First-principles data

hybrid DFT (HSE06) run on Ba4Zn3Ge [Pmm2], neutral v_Zn (site 1 of 3), 32-atom cell, from the pure elements (remark: doubtful: it includes the strain energy of another functional's geometry) finished: E_form = 0.7 eV
DFT (LDA) run on ordered Ga0.5Al0.5As(11-20) [P-3m1], 7.5 Å film (remark: doubtful: it includes the strain energy of another functional's geometry) finished: specific surface energy = 0.6 J/m^2
hybrid DFT (HSE06) run on Cd2HgZnTe4 [Amm2] finished: calculated largest Eg near the Fermi energy = 1.105 eV, calculated occupied-unoccupied gap = 1.105 eV
DFT-PBEsol run on orthorhombic LaInO3 [Pnma], Re_In, 12.5% Re finished: calculated largest Eg near the Fermi energy = 2.419 eV, calculated occupied-unoccupied gap = 0.090 eV